Computed values

| Compound | Symmetry | System | Functional | Result |
|---|---|---|---|---|
| rhombohedral ZrTiN$_2$ | R$\bar{3}$m | Mo$_{Ti}$ defect, 1 out of 7 | PET-MAD-S 1.6 (machine-learned potential) | substitution energy E$_{sub}$ 3.19 eV |
| matlockite-type BaHCl(100) slab | - | film thickness 6.5 Å | HSE06@PBE | calculated band gap 4.15 eV |
| cubic Al$_3$InSb$_4$ | P$\bar{4}$3m | - | B3LYP | calculated band gap 2.11 eV |
| TiGeO4 | Pmn21 | (100) surface, 7.3 Å film | HSEsol | electron affinity 3.98 eV |
| orthorhombic Mg$_2$Ag$_5$ | Immm | - | PBEsol | heat of formation -0.08 eV per atom |
| monoclinic MoTeSe | C2/m | nanosheet, 2L | HSE06@PBE | calculated lowest direct band-gap energy E$_{dir}$ 1.525 eV |
| PdCd3 | Pm-3m | Pt substituting for Pd, 1 in 8 | PBEsol | substitution energy E$_{sub}$ 0.17 eV |
| trigonal Cu$_2$GaScO$_4$ | P$\bar{3}$m1 | In$_{Ga}$ defect, 1 out of 4 | PET-OMAD-S (machine-learned potential) | substitution energy E$_{sub}$ 0.71 eV |